Computed values

Q: What does RPBE//rev-vdW-DF2 give for an adlayer of SiH on Si-terminated NiSi2(111) (1.15 nm² cell) (remark: not checked against measurements; the surface itself rearranges)?
A: The ΔE_f per adsorbate at 7.8 nm^-2 vs. SiH4(g) and H2(g), mean is -0.05 eV.

Task: estimate the RPBE//rev-vdW-DF2 result for (CH3)3CN adsorbed on Mo(321) (1.67 nm² cell) (remark: not checked against measurements).
Answer: integral formation energy per adsorbate at 4.2 nm⁻² coverage, vs. CH4(g), NH3(g) and H2(g) 3.49 eV

Q: What does r2SCAN+rVV10//rev-vdW-DF2 give for an adlayer of Cp on Si-terminated hexagonal MoSi2(10-11) (1.78 nm² cell) (remark: not checked against measurements)?
A: The ΔE_f per adsorbate at 0.6 nm^-2 vs. CH4(g) and H2(g), mean is 5.97 eV and the ΔE_f per adsorbate at 1.7 nm^-2 vs. CH4(g) and H2(g), mean is 6.14 eV.

Q: What does optB88-vdW//rev-vdW-DF2 give for an adsorbed layer of SiF on Si-terminated Mo5Si3(110) (1.01 nm² cell) (remark: not checked against measurements; at best metastable in rev-vdW-DF2)?
A: The integral formation energy per adsorbate at 10.9 nm⁻² coverage, vs. HF(g), SiH4(g) and H2(g) is -1.26 eV and the integral formation energy per adsorbate at 12.9 nm⁻² coverage, vs. HF(g), SiH4(g) and H2(g) is -1.09 eV.

Q: What does RPBE//rev-vdW-DF2 give for N(CH3)2 adsorbed on Ru/Si-terminated CsCl-type RuSi(110) (0.97 nm² cell) (remark: not checked against measurements; at best metastable in rev-vdW-DF2; a forced packing, past saturation)?
A: The integral formation energy per adsorbate at 8.2 nm⁻² coverage, vs. CH4(g), NH3(g) and H2(g) is 5.98 eV.

Q: What does rev-vdW-DF2 give for F-adatom-covered ε-TaN(10-11) (N-terminated) (1.12 nm² cell) (remark: not checked against measurements; the surface itself rearranges; may be far too high, as forms that rebuild the surface were set aside)?
A: The ΔE_f per adsorbate at 17.9 nm^-2 vs. F2(g), mean is -3.83 eV.

Q: What does optB88-vdW//rev-vdW-DF2 give for an adlayer of SiCl on Si-terminated IrSi(011) (axes b < a < c) (1.57 nm² cell) (remark: not checked against measurements)?
A: The integral formation energy per adsorbate at 0.6 nm⁻² coverage, vs. SiH4(g), HCl(g) and H2(g) is -1.80 eV, the integral formation energy per adsorbate at 2.5 nm⁻² coverage, vs. SiH4(g), HCl(g) and H2(g) is -2.06 eV, the integral formation energy per adsorbate at 3.8 nm⁻² coverage, vs. SiH4(g), HCl(g) and H2(g) is -2.05 eV, the integral formation energy per adsorbate at 5.1 nm⁻² coverage, vs. SiH4(g), HCl(g) and H2(g) is -2.03 eV, the integral formation energy per adsorbate at 5.7 nm⁻² coverage, vs. SiH4(g), HCl(g) and H2(g) is -1.93 eV and the integral formation energy per adsorbate at 6.4 nm⁻² coverage, vs. SiH4(g), HCl(g) and H2(g) is -1.84 eV.

Q: What does RPBE//rev-vdW-DF2 give for an adsorbed layer of CN on Al-terminated Al3Ta(110) (1.4 nm² cell) (remark: not checked against measurements; the surface itself rearranges; at best metastable in rev-vdW-DF2; lies above a mixture of thinner and denser layers in rev-vdW-DF2; may be far too high, as forms that rebuild the surface were set aside)?
A: The integral formation energy per adsorbate at 8.6 nm⁻² coverage, vs. CH4(g), NH3(g) and H2(g) is 3.15 eV.